| formula | space group | case | theory | remark | result |
|---|---|---|---|---|---|
| Cu2PS4 | I-42m | - | r2SCAN meta-GGA | - | density of states within about 0.4 eV of the Fermi level 0.691 states/eV per atom |
| Sc2AlSi2 | Immm | neutral vacant Al site (Vac(Al)), supercell of 40 atoms | r2SCAN meta-GGA | - | density of states within about 0.4 eV of the Fermi level 0.472 states/eV per atom |
| Ba8Pt2Pd3 | C2/m | neutral Pd vacancy (site 1 of 2), 26-atom cell | HISS | - | density of states within about 0.4 eV of the Fermi level 0.488 states/eV per atom |
| Zr4AlN3 | P63/mmc | neutral vacant N site (Vac(N)) (site 1 of 2), supercell of 48 atoms | r2SCAN meta-GGA | - | density of states within about 0.4 eV of the Fermi level 0.294 states/eV per atom |
| MoPd12 | Im-3 | - | DFT (PBEsol) | - | density of states within about 0.4 eV of the Fermi level 1.170 states/eV per atom; shear modulus (Hill average) 56.98 GPa; Young's modulus (Hill average) 155.5 GPa; elastic constant C11 284.3 GPa; elastic constant C12 144.5 GPa; elastic constant C44 49.68 GPa |
| Hf6PtSe2 | P31m | - | r²SCAN+SOC | - | density of states within about 0.4 eV of the Fermi level 0.511 states/eV per atom |
| Au7Ag3 | P-1 | neutral vacant Au site (Vac(Au)) (site 2 of 4), supercell of 30 atoms | DFT (PBEsol) | doubtful | density of states within about 0.4 eV of the Fermi level 0.264 states/eV per atom |
| Rh2NiGa3 | P4/mmm | neutral vacant Ni site (Vac(Ni)), supercell of 24 atoms | DFT (PBEsol) | - | density of states within about 0.4 eV of the Fermi level 0.426 states/eV per atom |
| Sc4GaN3 | P63/mmc | W-on-Sc substitution (W(Sc)) (3-fold site), 12.5% W doping | DFT (PBEsol) | - | density of states within about 0.4 eV of the Fermi level 0.304 states/eV per atom |
| Hf3Si2 | P4/mbm | - | vdW-DF-C09 | - | density of states within about 0.4 eV of the Fermi level 0.676 states/eV per atom |
| Ta2RuPt | I4/mmm | Co substituting for Ru, 1 in 8 | r²SCAN+rVV10 | - | density of states within about 0.4 eV of the Fermi level 0.688 states/eV per atom |
| tantalum disilicide (TaSi2) | P3212 | - | DFT-LDA | - | density of states within about 0.4 eV of the Fermi level 0.300 states/eV per atom |